Computed values

We ran r2SCAN+rVV10 on orthorhombic Bi₂Mg₂La in Cmcm, #63 and found that its lanthanum electric field gradient (V_zz) is 1.87 ×10²¹ V/m², its asymmetry parameter of the electric field gradient at La is 0.22, its absolute value of the nuclear quadrupole coupling constant of lanthanum is 9.31 MHz and its highest zero-field quadrupole resonance frequency of the La nuclei is 1.98 MHz.

When triclinic C₁₂H₁₁Cl₂HgNO₃ in P1̄, #2 is calculated with HSE06, the calculated minimum direct energy gap is 3.45 eV, the calculated energy gap including spin-orbit interaction is 3.45 eV and the calculated direct band gap with SOC is 3.45 eV.

We ran r2SCAN on La2AgIn in Fm-3m and found that its volume-normalized absorption cross section of a small nanosphere in water (400–700 nm) is 21 μm²/μm³ and its volume-normalized absorption cross section of a small nanosphere in water (700–1350 nm) is 5.7 μm²/μm³.

When RbErO2 in R-3m is calculated with r2SCAN, the effective mass of electrons in the (001) plane is 0.54 mₑ and the m_e* along c is 0.65 mₑ.

We ran r2SCAN on triclinic AcB₂O₄I in P1̄, #2 and found that its shortest B–O bond length is 1.33 Å, its shortest Ac–O bond length is 2.50 Å and its shortest B–I bond length is 3.19 Å.

When orthorhombic WBi₂YO₈ in Cmmm, #65 is calculated with r2SCAN, the mean Bader atomic volume of yttrium is 13.1 Å^3, the mean Bader atomic volume of bismuth is 16.5 Å^3, the mean Bader atomic volume of tungsten is 8.8 Å^3 and the mean Bader atomic volume of oxygen is 15.0 Å^3.

When tetragonal GaRu₂P in P4/mmm, #123 is calculated with r2SCAN, the absolute value of the nuclear quadrupole coupling constant of gallium is 3.30 MHz, the highest zero-field quadrupole resonance frequency of the Ga nuclei is 1.65 MHz, the phosphorus electric field gradient (V_zz) is 0.12 ×10²¹ V/m² and the asymmetry parameter of the electric field gradient at P is 0.00.

We ran r2SCAN on cubic HoH₂ and found that its mean Bader atomic volume of holmium is 16.4 Å^3 and its mean Bader atomic volume of hydrogen is 8.8 Å^3.

When BaSrNBr in R3m is calculated with r2SCAN+rVV10, the enthalpy of formation is -1.53 eV atom⁻¹.

When monoclinic ZnNdB₅O₁₀ in P2₁/c, #14 is calculated with HSE06 (remark: 4f levels left out), the calculated band-gap energy is 7.22 eV.

We ran r2SCAN+rVV10 shifted to the HSE06 gap on Ra2HOAt in C2/m and found that its zero-frequency electronic refractive index is 2.00, its high-frequency dielectric constant is 4.01, its n(589 nm) is 2.07, its Δn(λ → ∞) is 0.034, its optical birefringence at 589 nm is 0.041 and its Abbe coefficient is 20.

We ran r2SCAN+rVV10 on monoclinic InCd₂TlCl₆ in C2/c, #15 and found that its convex hull distance ΔE_hull is 83 meV atom⁻¹, its cohesive energy is 2.80 eV atom⁻¹, its calculated density is 4.49 g/cm^3 and its formation energy per atom including spin-orbit coupling is -1.220 eV atom⁻¹.